| crystal | system | functional | remark | segregation energy from the film's middle (negative if favorable) [eV per Lu] |
|---|---|---|---|---|
| Pca2_1 HfO2 (001) slab in vacuum (6 cation layers) | polarization along c, 1×2 surface cell, positive and negative polar surfaces bearing 2 OH⁻ and 2 H⁺ respectively, Lu-doped (2 on Hf sites, with 1 O vacancy, per 52 Å² cell), dopants in the surface cation layer on the negative side | r2SCAN on r2SCAN+rVV10 geometries | the same calculation in r2SCAN+rVV10 missed its lab check | -0.084 |